Computed values

We ran PBEsol on HSE06 geometries on a manganese atom occupying a germanium lattice site in rutile germanium dioxide (P4$_2$/mnm) (charge -1, spin 2, about D2h symmetry, nucleus: Ge with 6 O at 1.87 to 1.93 Å, 3.41 Å from the atom with the most spin, mean of 4 alike) and found that its ⁷³Ge NQCC (eQV_zz/h) is 12.9 MHz and its Voronoi spin population of the atom is 0.003 electrons.